Q: What does MACE-MPA-0 (machine-learned potential) give for neutral Va_La (20-fold site) in LaPtNi2 in No. 12 (36-atom cell, from the pure elements)?
A: The E_form is 2.6 eV.

Q: What does r2SCAN+rVV10 give for neutral Va_Ga in In4Ga2PAs5 in No. 5 (36-atom cell, from the pure elements) (remark: doubtful)?
A: The E_form is 3.7 eV.

Q: What does TM give for a neutral Na vacancy in NaAgF4 in I4/mcm (24-atom cell, from the pure elements) (remark: doubtful: it includes the strain energy of another functional's geometry)?
A: The E_form is 6.9 eV.

Task: estimate the r²SCAN result for neutral O_i in V6WO12 in No. 148 (38-atom cell, from the pure elements).
Answer: E_form -2.3 eV